Computed values

Formula; System; Functional; G0W0/PBEsol hot-hole lifetime at 2 eV [fs]; PBEsol+G₀W₀ inelastic mean free path (IMFP) of 2 eV holes [nm]; Inelastic mean free path λ for electrons at 5 eV from one-shot GW with a PBEsol starting point [nm]
3R-tantalum disulfide; start: PBEsol; G0W0@PBEsol; 3.0; 1.0; 0.5